DFT results

Crystal	Symmetry	Method	Theoretical band gap [eV]
K<sub>2</sub>TaNbTe<sub>4</sub>	P-6m2, hexagonal	HSE06	0.90